Simulation summary

Compound  Space group  Theory  E_CBM − E(Eu²⁺ 5d) [eV]
Al1 Ga1 Lu2 O6  P2_1/c  r2SCAN+U, at the excited state's structure  -0.20